Formula	Space group	System	Theory	Remark	CBM depth below vacuum [eV]	expt.
(1 1 0)-oriented cubic lanthanum oxyfluoride surface	F-43m, no. 216	10.2 Å slab	DFT (LDA)	-	1.15	-
(0 1 0)-oriented GaIn2P2As surface	Imm2, no. 44	6.1 Å slab	DFT (LDA)	-	4.76	-
PtSSe	P2_1/m, no. 11	2D sheet, 1-layer	PBE+D3(BJ)	-	4.43	-
LiAlH4 (lithium aluminum hydride)	P-43m, no. 215	(1 1 0) face, 8.5 Å slab	hybrid DFT (HSE06)	-	2.59	-
(11-20)-oriented TiSiC2 surface	P3m1, no. 156	4.9 Å slab	DFT (LDA)	-	4.14	-
GeSiN2O	Cm	(010) surface, 6.0 Å film	DFT-PBE	-	4.76	-
(11-20)-oriented In2TlP3 surface	P3m1, no. 156	6.3 Å slab	DFT-PBEsol	-	4.54	-
(1 0 1)-oriented SrBaCl4 surface	P4/mmm, no. 123	4.1 Å slab	DFT-PBEsol	-	2.02	-
Ga3P2Sb	P3m1	(11-20) surface, 4.0 Å film	DFT (LDA)	-	3.95	-
GeSc2Te4	I-4m2	(100) surface, 5.9 Å film	DFT (LDA)	-	4.52	-
(11-20)-oriented Ba2PCl surface	R-3m, no. 166	9.2 Å slab	DFT-PBEsol	-	1.82	-
(10-10)-oriented hexagonal gallium phosphide surface	-	6.7 Å slab	DFT-PBE	-	3.77	GaP (cubic, F-43m): electron affinity = 4 eV
Sn2GeS5Se	-	sheet	DFT-PBE	doubtful	5.48	-
(11-20)-oriented ZnMgO2 surface	R-3m, no. 166	9.0 Å slab	PW91	-	3.43	-
BiSb3Te6	Cm, no. 8	2D sheet, 1-layer	PBE+D3(BJ)	-	4.21	-
(0 1 0)-oriented Ag2Na3F5 surface	Immm, no. 71	7.3 Å slab	DFT-PBE	-	3.55	-